DFT results

Within optB88-vdW, a (11-20)-oriented film of NbSiC2 (slab thickness of about 8 Å) is found to have a total density of states (TDOS) at EF of 0.261 states/eV per atom.
The (110) surface of NiS [Fm-3m] (9.9 Å film) was studied in DFT (PBEsol), where its total density of states (TDOS) at EF equals 0.641 states/eV per atom.
The (10-10) surface of LuS [P63/mmc] (9.4 Å film) was studied in DFT (PBEsol), where its total density of states (TDOS) at EF equals 0.627 states/eV per atom.
TaSe2 [P63/mmc] was studied in r2SCAN+D3(BJ)-ATM+SOC, where its total density of states (TDOS) at EF equals 0.758 states/eV per atom.